First-principles data

Within transition-state theory on RPBE-D3(0) on r2SCAN+rVV10 geometries, one C atom on free-standing monolayer 1H-MoS2 with two S vacancies, one in each face and as close as they can be (remark: not checked against measurements; only between two bound sites, not for getting free; rough, by a factor of ten or more; no tunnelling) is found to have a log10 of the rate of crossing the barrier through the sheet in s⁻¹ (from where it lands, 25 °C) of 4.5 and a log10 of the rate of crossing the barrier through the sheet in s⁻¹ (from where it lands, 400 °C) of 9.3. Within r2SCAN molecular dynamics, one impact of a neutral 25 eV Ar atom on β-Si<sub>3</sub>N<sub>4</sub>(0001) with 6.0 NH<sub>2</sub> and 6.0 NH per nm², after adding 5.3 HCl per nm² (along the surface normal, aiming point 0.1 Å from the uppermost Si atom, trajectory missing H 4.1 Å above the top by 1.22 Å and H 3.1 Å above the top by 0.33 Å, 0 K slab, depth d > 0 below the host's highest atom, d < 0 above it) (remark: one trajectory, not a mean) is found to have a depth of the projectile (at 1.2 fs) of -6.81 Å, a depth of the projectile (at 7.1 fs) of -6.16 Å, a depth of the projectile (at 13 fs) of -5.51 Å, a depth of the projectile (at 19 fs) of -4.88 Å, a depth of the projectile (at 24 fs) of -4.41 Å and a depth of the projectile (at 26.5 fs) of -4.21 Å. The H<sub>Se</sub> defect in rhombohedral Bi<sub>2</sub>Se<sub>3</sub> (Wyckoff 6c, CN = 3 (Bi), d<sub>avg</sub> = 2.85 Å) was studied in HSE06, where its distance from the H atom to its nearest neighbour, Bi (charge +1) equals 1.90 Å and its displacement of the H atom from the lattice site (charge +1) equals 0.95 Å. Within r2SCAN+rVV10, the etch step (*Ge)2GeCl2 → the surface without it + GeCl2(g) (GeCl2 leaving; once the site has reacted with 1 HCl) on Si<sub>0.5</sub>Ge<sub>0.5</sub>(100)-2×1 with one Cl saturating the dangling bond of each dimer atom (at the Ge that starts bonded to Cl at 2.17, Cl at 2.18, Ge at 2.45 and Ge at 2.46 Å, whose 2.45 Å bond breaks, whose 2.46 Å bond breaks, 1.22 nm² cell) (remark: includes the strain of a crowded layer; its k-points omit Γ, so the gap may be too wide; one random arrangement of the alloy) is found to have a highest occupied level of the slab (before the step, relative to vacuum) of -6.32 eV, a lowest unoccupied level of the slab (before the step, relative to vacuum) of -4.81 eV, a highest occupied level of the slab (after the step, with any gaseous product gone, relative to vacuum) of -6.30 eV and a lowest unoccupied level of the slab (after the step, with any gaseous product gone, relative to vacuum) of -5.68 eV. Within r2SCAN, an O atom (bonded to 1 Ga and 2 Zn; 1.67 Å from the defect) at interstitial H (charge +1; as a hydroxyl; nearest metals Zn at 2.5 Å, Ga at 2.5 Å, Zn at 2.5 Å, Zn at 2.6 Å and Zn at 2.7 Å) in amorphous Ga-Zn oxide (Ga:Zn = 1:5) (remark: not checked against measurements; a learned potential made the glass; without the cell's charged background, about 0.2 eV higher per unit of positive charge; with the core hole its sign may differ) is found to have an initial-state O 1s binding-energy shift (relative to its element's mean in the defect-free film) of -0.29 eV and an initial-state O 1s binding-energy shift (relative to the same atom without the defect) of 0.12 eV. Interstitial Ni in α-Al2O3 (space group R-3c) (charge +1, spin 1/2, about Ci symmetry, nucleus: Al with 6 O at 1.84 to 1.99 Å, 3.68 Å from the atom with the most spin, mean of 2 alike) was studied in r2SCAN on HSE06 geometries (remark: the isotropic part lacks core polarization), where its isotropic ²⁷Al hyperfine coupling a equals 4.24 MHz and its axial ²⁷Al hyperfine coupling b (A∥ = a + 2b) equals 0.66 MHz. The Cl<sub>i</sub> defect in IrSi (space group No. 62) (competing low-energy geometry with off-lattice host Si, Cl coordination: 2 Si + 3 Ir, d(Cl–nearest ideal Si site) = 0.74 Å) was studied in r2SCAN (remark: not checked against measurements; the small cell strains the interstitial, raising its energy), where its relative energy (above r2SCAN's most stable site, which has Cl next to 1 Si and 3 Ir, host Si displaced off the lattice sites; without zero-point energy) equals 0.12 eV. The reaction Zn-O + H2 → Zn-H + H-O of one molecule with one Zn-O bond in amorphous phase of ZnSnO<sub>3</sub> (attack at Zn in 5-fold O coordination, breaking a typical 2.06 Å bond to O, which has 2 Sn and 2 Zn nearest neighbors and bond angles of 104°, 109° and 110° with that bond) was studied in r2SCAN on r2SCAN+rVV10 geometries (remark: not checked against measurements; a learned potential made the glass; the search is unsure in glasses with a metal), where its energy of the molecule beside the bond before it reacts (relative to the free gas and the empty glass) equals 0.91 eV. Within HSE06, Mg on Ga's site next to S on O's site in beta-Ga2O3 (space group C2/m) (charge 0, spin 1/2, on the O site with 3 Ga at a mean 1.91 Å and the Ga site with 6 O at a mean 2.00 Å, about C1 symmetry, nucleus: O with 3 Ga at 1.88 to 2.04 Å, 2.49 Å from the atom with the most spin) (remark: this charge is never the stable one) is found to have a principal ¹⁷O hyperfine value (smallest in size) of -46.3 MHz, a principal ¹⁷O hyperfine value (middle in size) of -47.4 MHz, a principal ¹⁷O hyperfine value (largest in size) of -176 MHz and a core-polarization part of the isotropic ¹⁷O hyperfine coupling of 36.6 MHz. Within r2SCAN, a near-interface N dangling bond back-bonded to two Si for Si<sub>3</sub>N<sub>4</sub> on Si(001) (1.6 Å into the amorphous Si3N4 from interface 1, total charge 0, reaction: N-H → bare N + H in a nearby bond) (remark: one path at one site in one model; the bonds that change differ from those named; the products have a lower arrangement; only H's modes are counted; not checked against measurements) is found to have a zero-point correction to the forward barrier (with hydrogen) of -0.199 eV, a zero-point correction to the forward barrier (with deuterium) of -0.141 eV, a zero-point correction to the reverse barrier (with hydrogen) of -0.053 eV, a zero-point correction to the reverse barrier (with deuterium) of -0.038 eV, a zero-point correction to the reaction energy (with hydrogen) of -0.146 eV and a zero-point correction to the reaction energy (with deuterium) of -0.103 eV. perovskite-type BaTiO<sub>3</sub> with 2 Er on the Ti sublattice and 1 vacancy on the O sublattice per 8 formula units (lowest-energy configuration found, zero stress, space group P1) was studied in r2SCAN+rVV10 (remark: not checked against measurements), where its largest displacement of O from its ideal site equals 0.34 Å. A Zn atom (bonded to 4 O; 3.35 Å from the defect) at an O vacancy with one H 2.5 Å away (charge +1; as H on metal; the missing O was bonded to 3 Ga; the metals nearest to the vacant site are Ga at 1.8 Å, Ga at 2.2 Å, Ga at 2.3 Å, Zn at 2.8 Å and Ga at 3.1 Å) in amorphous mixed oxide of indium, gallium and zinc in the atomic proportions 1:4:1 was studied in r2SCAN (remark: not checked against measurements; a learned potential made the glass; without the cell's charged background, about 0.2 eV higher per unit of positive charge; with the core hole its sign may differ), where its initial-state Zn 1s binding-energy shift (relative to its element's mean in the defect-free film) equals 0.05 eV and its initial-state Zn 1s binding-energy shift (relative to the same atom without the defect) equals 0.18 eV. a Si dangling-bond defect with mixed Si2O back-bonding near the Si(001)-SiO<sub>2</sub> interface (model 3) (0.7 Å into the Si from interface 2, total charge 0, reaction: Si• + H2 → Si-H + H) was studied in HSE06 (remark: one path at one site in one model; this method missed its lab check), where its reaction energy from separated reactants to separated products equals 1.20 eV. The recoil ejection of RuH from the surface of Ru(0001), with a full layer of H in fcc hollows (outward-normal kick to the whole RuH group incl. shared ligands, 9 Ru-Ru, 2 Ru-H and 2 H-Ru bonds to the surface, Ru 1.04 Å below the highest atom, 1.01 nm² cell, 0 K, single trajectory at 8.631 eV recoil) was studied in r2SCAN molecular dynamics, where its gain in potential energy (at 13.99 fs) equals 1.03 eV, its gain in potential energy (at 27.19 fs) equals 2.16 eV, its gain in potential energy (at 42.59 fs) equals 3.30 eV, its gain in potential energy (at 59.77 fs) equals 4.46 eV, its gain in potential energy (at 79.57 fs) equals 5.90 eV and its gain in potential energy (at 105.97 fs) equals 7.11 eV. gaseous YH(tBu)2 (name: bis(tert-butyl)hydridoyttrium) was studied in ωB97M-V//ωB97X-D3(BJ) (remark: not checked against measurements), where its vertical ionization energy equals 7.33 eV, its adiabatic ionization energy (the cation is rearranged) equals 6.51 eV, its adiabatic electron affinity (the anion is rearranged) equals 0.50 eV and its anion vertical detachment energy (the anion is rearranged) equals 0.69 eV. Within rev-vdW-DF2, Co(tmeda)Cl2 adsorbed on Si-terminated CoSi2(111) precovered with 6.1 Co per nm² (1.49 nm² cell, tmeda: tetramethylethylenediamine) (remark: an adsorbed state may be short-lived) is found to have a net Bader charge on the adsorbate of -0.37 e, a work function change on adsorption of -1.14 eV and a highest harmonic wavenumber of the adsorbate of 3066 cm-1.